First-principles data

Compound & Space group & System & Method & Remark & Computed band-gap energy [eV] & experiment \\
\hline
Mg2SiO4 & Fd-3m & - & r²SCAN+D3(BJ) & - & 6.0 & Mg2SiO4 (forsterite, Pnma): band gap = 8.7 eV (300 K, normal-incidence specular reflectance) \\
ZrMgN2(10-10) surface & R-3m & 4.7 Å thin film & HSE06@PBE & doubtful: the step to a band edge, which was taken from another method's bands, may not hold here & 0.0 & - \\
Sb8TeSe4S7 & Pm & - & LDA & - & 0.7 & - \\
B3P2N & Cmc21 & - & PBE & - & 1.7 & - \\
SiO2(010) surface & Cc & 12.8 Å thin film & HSE06@PBE & - & 3.7 & bulk SiO2 (amorphous, fused silica): band gap = 8.9 eV \\
W4Nb(010) surface & Fmmm & 4.5 Å thin film & PBEsol & - & 0.0 & - \\
GeC & P-6m2 & 2D form, 3-layer slab & HSE06@PBE & - & 2.2 & - \\
FeNi(001) surface & Cccm & 8.7 Å thin film & PBE & - & 0.0 & - \\